| Compound | Space group | Theory | Result |
|---|---|---|---|
| Y2ZrTc | Pnma | PBEsol, Reuss's bound at 300 K | Reuss bulk modulus at 300 K by PBEsol 72.4 GPa |
| hexagonal WRh3 | P63/mmc, No. 194 | DFT (r2SCAN) | density 14.56 g/cm³; energy above competing phases -58 meV/atom; cohesive energy 6.35 eV/atom; states at Fermi level 0.77 per eV per atom |